Simulation summary

[r²SCAN+rVV10] HgIBr (Cmc21): atomic volume = 35.8 Å³/atom
[DFT (r2SCAN)] Fe3GaO6 (Pc): total magnetic moment per atom = 0.00 Bohr magnetons per atom
[r²SCAN+U] FeNb2O6 (iron(II) niobate) (P1, No. 1), element: Li: average Li insertion potential = 1.81 V
[DFT (r2SCAN)] YAlF6 (Fm-3m): formation energy per atom = -4.13 eV per atom
[DFT (r2SCAN)] AlLiO4Si (I2_12_12_1, No. 24): formation energy per atom = -2.98 eV per atom [expt.: AlLiO4Si (eucryptite): formation enthalpy = -2115 kJ/mol (298 K)]
[r²SCAN+rVV10] BrClCo2Se2 (Pmm2, No. 25) (remark: the magnetic order is undecided): total magnetic moment per atom = 0.01 Bohr magnetons per atom
[r²SCANh] anti-K2NiF4-type As2Ba4O: atomic volume = 32.9 Å³/atom
[hybrid DFT (HSE06)] BInSe6Tl2 (P1, No. 1): computed electronic band gap = 1.94 eV